Computed values

r²SCAN gives GaN in P63mc (wurtzite structure, in hydrostatic tension) (remark: not checked against measurements) a ratio of theoretical strength to triaxial modulus 3B of 0.053. r²SCAN gives Ga2O3 in C2/m (β-gallia-type structure, axes b < c < a, β = 104°, in hydrostatic tension) (remark: not checked against measurements; in r2SCAN an instability sets in before the peak) a ratio of theoretical strength to triaxial modulus 3B of 0.034.